{"formula": "tetragonal GaRh6V", "sg": "P4/mmm, No. 123", "case": "neutral point defect Va_Rh (next to 2 Ga, 8 Rh and 2 V), 32-atom cell, from the pure elements", "xc": "HSE", "remark": "doubtful: it includes the strain energy of another functional's geometry", "E_f [eV]": 2.76}
{"formula": "ZrTi3NbN5", "sg": "R3m", "case": "neutral Nb-on-Zr antisite, 40-atom cell, from the pure elements", "xc": "r²SCAN", "remark": "doubtful: the cells may differ in a second way, such as a distortion that only some of them made, so their differences needn't come from the stated change", "E_f [eV]": 1.14}
{"formula": "tetragonal Al6SrZn2", "sg": "P4/mmm, No. 123", "case": "neutral point defect Sr_Al (site 1 of 3), 36-atom cell, from the pure elements", "xc": "GGA-PBEsol", "E_f [eV]": 0.81}
{"formula": "Y2PtZn5", "sg": "P21/m", "case": "neutral Zn-on-Pt antisite, 32-atom cell, from the pure elements", "xc": "SOGGA11", "remark": "doubtful: it includes the strain energy of another functional's geometry", "E_f [eV]": 1.40}
{"formula": "Ba2CoSi2O7", "sg": "C2/c", "case": "neutral Ba vacancy, 24-atom cell, from the pure elements", "xc": "HSE", "E_f [eV]": 7.89}
{"formula": "monoclinic HfN7Zr6", "sg": "C2/m, No. 12", "case": "neutral point defect v_N (site 2 of 4), 28-atom cell, from the pure elements", "xc": "r²SCAN+D3(BJ)-ATM+SOC", "remark": "doubtful: it includes the strain energy of another functional's geometry", "E_f [eV]": 3.69}
{"formula": "trigonal N2NbTa", "sg": "P-3m1, No. 164", "case": "neutral point defect v_Nb, 36-atom cell, from the pure elements", "xc": "GGA-PBEsol", "E_f [eV]": 3.20}
{"formula": "orthorhombic GeRuTi", "sg": "Pnma, No. 62", "case": "neutral point defect Ge_Ti, 24-atom cell, from the pure elements", "xc": "GGA-PBEsol", "E_f [eV]": 2.35}
{"formula": "Ca9Bi3N2", "sg": "P-3m1", "case": "neutral N vacancy, 28-atom cell, from the pure elements", "xc": "GGA-PBEsol", "E_f [eV]": 3.81}
{"formula": "cubic AgCo4Nb", "sg": "F-43m, No. 216", "case": "neutral point defect v_Ag, 24-atom cell, from the pure elements", "xc": "HSE", "remark": "doubtful: it includes the strain energy of another functional's geometry", "E_f [eV]": 1.48}
{"formula": "Ti4AgIn3", "sg": "I4/mmm", "case": "neutral Ag vacancy, 32-atom cell, from the pure elements", "xc": "r²SCAN+SOC", "remark": "doubtful: it includes the strain energy of another functional's geometry", "E_f [eV]": 1.77}
{"formula": "monoclinic Mg2S3Se3Zn4", "sg": "Cm, No. 8", "case": "neutral point defect S_Se (next to 4 Zn), 48-atom cell, from the pure elements", "xc": "PET-OMAD-S (machine-learned potential)", "E_f [eV]": -0.24}